DFT results

PET-OMat-S (machine-learned potential) run on Ca3LaFe4C4 [#107] finished: formation enthalpy = -0.2 eV/atom
BLYP run on In2Ga2AlSb5 [#44] (remark: doubtful: it includes the strain energy of another functional's geometry) finished: formation enthalpy = -0.2 eV/atom
r2SCAN+D3(BJ) run on ordered In0.25Al0.75P [#215] finished: cell volume per atom = 21 Å³ per atom
optPBE-vdW run on InGaS2Te [#9] finished: effective mass of electrons = 0.23 m_e
DFT-HSE06 run on Mg2La3In [P4/mmm] (remark: doubtful: the average over energy may be far from the value at the Fermi level itself, and can even change the other way) finished: density of states N(E) averaged over approximately EF ± 0.2 eV = 0.932 states/eV per atom
DFT-r2SCAN run on tetragonal rutile SnO2, [001]–[110] shear strain: +4.5% finished: average nearest-neighbor distance ⟨dNN⟩ = 2.053 angstrom, shortest O nearest-neighbour distance = 2.045 angstrom, first-shell O bond distance (max.) = 2.096 angstrom
PET-OMat-S (machine-learned potential) run on NaCa4B3N6 [#229] finished: longitudinal acoustic velocity (polycrystalline average) = 7.437 km s⁻¹, speed of sound (shear waves, polycrystal) = 4.303 km s⁻¹, Debye temperature derived from elastic moduli = 592.7 K
DFT-PBEsol run on TiRh4Zn2Al [#123] finished: elastic stiffness c33 = 310.0 GPa, elastic stiffness c44 = 111.8 GPa, VRH Poisson's ratio = 0.301, longitudinal acoustic velocity (polycrystalline average) = 5.976 km s⁻¹, speed of sound (shear waves, polycrystal) = 3.186 km s⁻¹, Debye temperature derived from elastic moduli = 446.7 K
HLE17 run on YCrF6 [#148] finished: maximum site-projected spin moment = 2.933 μ_B
DFT-HSE06 run on PbCdSn2Se4 [#10] finished: computed band gap = 0.0 eV
DFT-HSE06 run on Zr6PtBi2 [#189] finished: cell volume per atom = 23 Å³ per atom
DFT-r2SCAN run on In2AgSn2 [#164] finished: ρ_calc = 7.172 g/cm³, average nearest-neighbor distance ⟨dNN⟩ = 2.923 angstrom, cell length a = 4.456 angstrom, cell length c = 7.742 angstrom, mean distance d_avg of the 8 nearest atoms from the In site = 3.132 angstrom